First-principles data

r2SCAN run on ZrMoSi2C4 (P3m1), P3m1 configuration, 30% heteroatomic pairs finished: mass per unit volume = 4.873 g cm⁻³, avg. NN distance r_NN = 1.947 angstrom, cell parameter a = 3.218 angstrom, unit-cell parameter c = 22.15 angstrom
N12-SX run on InGeTe3 (P-31m) finished: computed band gap E_g = 1.04 eV